Formula; Theory; dNN(Zr) at the step foot [Å]; Absolute Hirshfeld spin moment at the foot of the step [Bohr magnetons]
lone Pt adatom at a square-microfaceted A step on Zr(0001); PBEsol; 2.62; 0.00